formula & space group & case & functional & result & observed \\
\hline
BaMgZnGa$_2$ & I-4m2, no. 119 & - & MS-B86bl & electronic DOS in a window of about ±0.2 eV centered on the Fermi energy 0.436 states/eV per atom & - \\
Ir$_3$Si$_2$Al & P4/mmm, no. 123 & - & PBEsol & electronic DOS in a window of about ±0.2 eV centered on the Fermi energy 0.255 states/eV per atom; Hill-averaged shear modulus G$_H$ 91.49 GPa; Young's modulus E in the Hill approximation 245.4 GPa; single-crystal elastic constant C11 503.6 GPa; single-crystal elastic constant C12 78.61 GPa; single-crystal elastic constant C13 188.3 GPa & - \\
SnSiC & Imm2 & on the lattice of GeSiC & HSE06 & electronic DOS in a window of about ±0.2 eV centered on the Fermi energy 0.112 states/eV per atom & - \\
RuO2 & P42/mnm & +3% biaxial strain in the (110) plane & r2SCAN & electronic DOS in a window of about ±0.2 eV centered on the Fermi energy 0.522 states/eV per atom; isotropically averaged Drude plasma energy 3.311 eV; product of resistivity and electron mean free path, averaged over directions 15.01 10⁻¹⁶ Ω m²; strain energy E$_s$ 37.43 meV/atom; direction-averaged in-plane stress σ$_{ip}$ (positive for tension) 18.13 GPa & unstrained RuO2 (P42/mnm): plasma energy 5.22 eV (Drude term of Drude-Lorentz fit, bulk) \\
Ru$_7$Rh & P-6m2, no. 187 & - & HSEsol+SOC & electronic DOS in a window of about ±0.2 eV centered on the Fermi energy 0.636 states/eV per atom & - \\
La$_6$Al$_2$O & Fm-3m, no. 225 & ε = +1.5% along [110], all other strain components zero & PBEsol & electronic DOS in a window of about ±0.2 eV centered on the Fermi energy 1.057 states/eV per atom; strain energy E$_s$ 1.426 meV/atom; σ$_{uniaxial}$ (tensile > 0) 1.112 GPa & - \\
Si$_2$GeSn & P3m1, no. 156 & at a pressure of 1 GPa & OFR2 & electronic DOS in a window of about ±0.2 eV centered on the Fermi energy 0.102 states/eV per atom & - \\
V$_2$CAl & R-3m, no. 166 & - & SG4 & electronic DOS in a window of about ±0.2 eV centered on the Fermi energy 0.822 states/eV per atom; average Fermi velocity 2.485 10⁵ m/s & - \\